formula & symmetry & experimental value & functional & result \\
\hline
Ni2Pd4CuZn & I4/mmm, no. 139 & - & r2SCAN meta-GGA & mass density 10.50 g cm⁻³; cohesive energy E_c 4.05 eV/atom; N(E_F) 0.622 per eV per atom \\
MnCo4P & Pmn21, no. 31 & - & r2SCAN meta-GGA & mass density 7.77 g cm⁻³; cohesive energy E_c 4.41 eV/atom; N(E_F) 0.287 per eV per atom \\
Sr3Os2O9 & R-3m, no. 166 & - & r2SCAN meta-GGA & mass density 7.43 g cm⁻³; ΔE vs. competing phases -3 meV per atom; cohesive energy E_c 5.50 eV/atom; N(E_F) 0.42 per eV per atom \\
Sc2NiGa8 & P4/mmm, no. 123 & - & r2SCAN meta-GGA & mass density 6.56 g cm⁻³; ΔE vs. competing phases -4 meV per atom; cohesive energy E_c 3.71 eV/atom; N(E_F) 0.29 per eV per atom \\
Fe11O16 & C2, no. 5 & - & r2SCAN+U & mass density 4.82 g cm⁻³; ΔE vs. competing phases 62 meV per atom \\
rhenium ditelluride & Pa-3, no. 205 & ReTe2 (orthorhombic, Pbca): density = 9.712 g/cm³ (X-ray density) & r2SCAN meta-GGA & mass density 10.40 g cm⁻³; cohesive energy E_c 3.85 eV/atom; N(E_F) 0.27 per eV per atom \\
Na2CuFeO4 & I-4, no. 82 & - & r2SCAN+U & mass density 4.03 g cm⁻³; ΔE vs. competing phases 118 meV per atom \\
alpha-quartz silica & - & density = 2.65 g/cm³ (α-quartz (low quartz)), cohesive energy = 1851 kJ/mol (quartz, 0 K) & DFT (PBE) & mass density 2.49 g cm⁻³; ΔE vs. competing phases 10 meV per atom; cohesive energy E_c 6.38 eV/atom \\
RbAuBr3Cl & P-1, no. 2 & RbAuBr3Cl (phase not stated): density = 4.7 g/cm³ (pycnometry) & r2SCAN+rVV10 & mass density 4.94 g cm⁻³; ΔE vs. competing phases -4 meV per atom; cohesive energy E_c 2.67 eV/atom \\
molybdenum mononitride & Pnma, no. 62 & MoN (hexagonal): density = 9.2 g/cm³ (298 K) & DFT (PBEsol) & mass density 9.30 g cm⁻³; N(E_F) 0.43 per eV per atom \\
NaMn2AsTe & P3m1, no. 156 & - & r2SCAN+rVV10 & mass density 4.65 g cm⁻³; cohesive energy E_c 3.36 eV/atom \\
Na2CrF4 & P21/c, no. 14 & - & r2SCAN+U & mass density 3.27 g cm⁻³; ΔE vs. competing phases 68 meV per atom \\
tetragonal RbO2 & I4/mmm & RbO2 (tetragonal, I4/mmm): density = 3 g/cm³ (298 K) & DFT (PBE) & mass density 3.15 g cm⁻³; ΔE vs. competing phases -64 meV per atom; cohesive energy E_c 3.19 eV/atom; N(E_F) 1.11 per eV per atom \\
IrPS & P213 & IrPS (pyrite type): density = 9.4 g/cm³ (298 K, X-ray density) & r2SCAN meta-GGA & mass density 9.31 g cm⁻³; ΔE vs. competing phases 14 meV per atom; cohesive energy E_c 5.36 eV/atom \\
KCrCl3 & Pbam, no. 55 & - & r2SCAN+U & mass density 2.66 g cm⁻³ \\
La3Pb5 & Cmcm, no. 63 & - & r2SCAN meta-GGA & mass density 9.64 g cm⁻³; cohesive energy E_c 3.91 eV/atom; N(E_F) 0.682 per eV per atom \\
WN2 & P63/mmc & WN2 (hexagonal): density = 7700 kg/m³ & r2SCAN meta-GGA & mass density 12.33 g cm⁻³; ΔE vs. competing phases 107 meV per atom; cohesive energy E_c 6.21 eV/atom \\
Cs2RbCoF6 & Fm-3m, no. 225 & - & r2SCAN meta-GGA & mass density 4.71 g cm⁻³; ΔE vs. competing phases -30 meV per atom; cohesive energy E_c 3.98 eV/atom \\
V5C2H4 & I4/mmm, no. 139 & - & DFT (PBE) & mass density 5.31 g cm⁻³; cohesive energy E_c 5.03 eV/atom; N(E_F) 0.44 per eV per atom \\
Mn5O8 & R-3m & Mn5O8 (phase not stated): density = 4.85 g/cm³ (293 K) & PBE+U & mass density 4.59 g cm⁻³ \\
sodium hexabromorhenate & P42/mnm, no. 136 & - & r2SCAN+rVV10 & mass density 4.47 g cm⁻³; cohesive energy E_c 3.12 eV/atom \\
Li4SmTl4Pb & P4/m, no. 83 & - & r2SCAN meta-GGA & mass density 8.76 g cm⁻³; ΔE vs. competing phases 56 meV per atom; N(E_F) 0.39 per eV per atom \\
CaTi2O5 & Pmmn & - & r2SCAN meta-GGA & mass density 3.49 g cm⁻³; ΔE vs. competing phases 17 meV per atom; cohesive energy E_c 6.59 eV/atom \\
manganese monoboride & Pm-3m, no. 221 & MnB (Pnma): density = 6.2 g/cm³ (288 K) & DFT (PBE) & mass density 6.76 g cm⁻³; ΔE vs. competing phases 468 meV per atom; cohesive energy E_c 5.10 eV/atom; N(E_F) 0.78 per eV per atom \\